{"compound": "monoclinic CGeSi6", "space_group": "Cm", "method": "MACE-MPA-0 (machine-learned potential)", "energy of formation [eV/atom]": 0.2}
{"compound": "cubic RbTaF6 (rubidium tantalum fluoride)", "space_group": "Fm-3m", "system": "uniaxially strained by +2% along [001]", "method": "SG4", "static permittivity": 4}
{"compound": "cubic LiScNiSi (lithium scandium nickel silicide)", "space_group": "F-43m", "method": "r2SCAN meta-GGA", "remark": "doubtful", "mean electronic relative permittivity": 18.74, "long-wavelength refractive index (mean over directions)": 4.329}
{"compound": "tetragonal Sr4BaO5 (strontium barium oxide)", "space_group": "I4/mmm", "method": "DFT (PBEsol)", "static permittivity": 40}
{"compound": "CaIrGaSi", "space_group": "R3m", "system": "on the lattice of CaIrGaAl", "method": "DFT (PBEsol)", "phonon-limited resistivity at 300 K [μΩ cm]": 26}
{"compound": "orthorhombic Al3As2BP2", "space_group": "Pmm2", "method": "r2SCAN meta-GGA", "bulk modulus [GPa]": 93}
{"compound": "Cs4AuCuAs2", "space_group": "C2/m", "system": "at 2 GPa", "method": "r2SCAN meta-GGA", "volume [Å³/atom]": 33}
{"compound": "wurtzite-kesterite Ag2S4SiZn", "method": "HSE06 hybrid DFT", "computed smallest direct gap [eV]": 3.067, "experiment": "band gap = 3.28 eV (monoclinic, direct)"}
{"compound": "monoclinic N2O2S3", "space_group": "C2/c", "system": "P = 8 GPa", "method": "SCAN+rVV10", "computed smallest direct gap [eV]": 1.067}
{"compound": "rhombohedral AlAsPTl", "space_group": "R3m", "method": "r2SCAN meta-GGA", "computed band gap [eV]": 0.4}
{"compound": "tetragonal Al2Se2Te", "space_group": "I41md", "system": "P = 4 GPa", "method": "r2SCAN meta-GGA", "lattice constant a [Å]": 7.069, "lattice constant c [Å]": 10.27, "density [g/cm³]": 4.394, "mean distance to the nearest neighbour [Å]": 2.408, "shortest distance from Te to its first shell of neighbours [Å]": 2.551, "longest distance from Te to its first shell of neighbours [Å]": 2.551}
{"compound": "cubic AlVO4 (aluminum vanadium oxide)", "space_group": "F-43m", "method": "DFT (PBEsol)", "energy of formation [eV/atom]": -2.7}
{"compound": "orthorhombic KTe (potassium telluride)", "space_group": "Pbam", "system": "(001) plane strained biaxially by -0.8%", "method": "DFT (PBEsol)", "remark": "doubtful", "mean electronic relative permittivity": 8.516, "long-wavelength refractive index (mean over directions)": 2.918}
{"compound": "monoclinic Li4AgAu3O4 (lithium silver gold oxide)", "space_group": "C2/m", "method": "SevenNet-l3i5 (machine-learned potential)", "bulk modulus [GPa]": 65}
{"compound": "orthorhombic B4P3Sb", "space_group": "Amm2", "system": "uniaxially strained by +1.5% along [001]", "method": "r2SCAN meta-GGA", "energy relative to the unstrained cell [meV/atom]": 2.509, "uniaxial stress, positive in tension [GPa]": 4.185}
{"compound": "monoclinic Ba3Zn2P4 (barium zinc phosphide)", "space_group": "C2/m", "method": "r2SCAN meta-GGA", "volume [Å³/atom]": 26}
{"compound": "rhombohedral W2GaC (tungsten gallium carbide)", "space_group": "R3m", "method": "DFT (PBEsol)", "elastic constant C13 [GPa]": 225.7, "elastic constant C33 [GPa]": 363.2, "elastic constant C44 [GPa]": 141.2, "Poisson's ratio (Hill average)": 0.319, "longitudinal speed of sound in a polycrystal [km/s]": 4.790, "transverse speed of sound in a polycrystal [km/s]": 2.470}
{"compound": "Ba2SH2", "space_group": "P-3m1", "system": "at 4.5 GPa", "method": "DFT (PBEsol)", "volume [Å³/atom]": 22}
{"compound": "hexagonal Fe3PbGe2 (iron lead germanide)", "space_group": "P-6m2", "system": "constrained to the Fe3Sn2Pb lattice", "method": "HSE06 hybrid DFT", "density of states within about 0.2 eV of the Fermi level [states/eV per atom]": 0.298, "spin polarisation near the Fermi level [%]": -1.42, "largest spin moment on one atom [μB]": 3.198}
{"compound": "tetragonal intermetallic Hf3TiPd2", "space_group": "P4mm", "method": "HSE03", "density of states within about 0.4 eV of the Fermi level [states/eV per atom]": 0.592}
{"compound": "tetragonal AgCuSiTe4Zn", "space_group": "I-4", "method": "r2SCAN meta-GGA", "lowest optical phonon at the zone centre (negative if imaginary) [cm⁻¹]": 43.54}
{"compound": "hexagonal HfSSe", "space_group": "P63mc", "method": "HSE06+D3(BJ)", "computed smallest direct gap [eV]": 2.356}
{"compound": "tetragonal Co2NiMgC (cobalt nickel magnesium carbide)", "space_group": "P4/mmm", "method": "SevenNet-0 (machine-learned potential)", "highest zone-centre vibration of the computed cell [cm⁻¹]": 519.8, "energy of mixing from Co3MgC and Ni3MgC in the Pm-3m structure [meV/atom]": 15.28}
{"compound": "monoclinic Na3EuBi2S6 (sodium europium bismuth sulfide)", "space_group": "C2/m", "method": "r2SCAN meta-GGA", "volume [Å³/atom]": 24}
{"compound": "tetragonal SrPtSn2Si (strontium platinum tin silicide)", "space_group": "I4mm", "method": "LDA+U", "volume [Å³/atom]": 22}
{"compound": "monoclinic In2LaSbTe6", "space_group": "Pm", "method": "SCAN+rVV10", "energy of formation [eV/atom]": -0.6}
{"compound": "rhombohedral MgCdPd3Si (magnesium cadmium palladium silicide)", "space_group": "R3m", "method": "r2SCAN meta-GGA", "remark": "doubtful: the cell and its end members may not have kept one structure", "energy of mixing from Mg2Pd3Si and Cd2Pd3Si in the R-3m structure [meV/atom]": -7.949}
{"compound": "Ag2NiGeS4", "space_group": "I-4", "method": "PBEsol+SOC", "computed band gap [eV]": 0.0}
{"compound": "RbAgTe", "space_group": "P-6m2", "system": "on the lattice of CsAgTe", "method": "AM05", "computed band gap [eV]": 0.3}
{"compound": "K3InBr4", "space_group": "I4/mmm", "system": "+1.2% biaxial strain in the (001) plane", "method": "PET-OMat-S (machine-learned potential)", "energy relative to the unstrained cell [meV/atom]": 1.114, "mean in-plane stress, positive in tension [GPa]": 0.377}
{"compound": "triclinic Ba2SeSr2Te7Ti2", "space_group": "P1", "system": "P = 6 GPa", "method": "HSE06 hybrid DFT", "computed smallest direct gap [eV]": 1.100}
{"compound": "orthorhombic intermetallic TaNbMn", "space_group": "Ima2", "method": "MS0", "energy of formation [eV/atom]": 0.1}